PBEsol run on GeBiSbSe4, sheet, in-plane ε_xx = ε_yy = +2.4% finished: mean distance to the closest neighbouring atom = 2.801 Å, thickness d from the bottommost to the topmost atom = 10.12 Å, shortest bond length from Bi to its first coordination sphere = 2.863 Å, longest Bi bond length in the first coordination shell = 3.048 Å
PBE+D3(BJ) run on InCuP2Se6 (P-31c, no. 163), ε_biax = +1.5% in the (0001) plane, all other strains zero finished: mean distance to the closest neighbouring atom = 2.325 Å, shortest bond length from Se to its first coordination sphere = 2.221 Å, longest Se bond length in the first coordination shell = 2.221 Å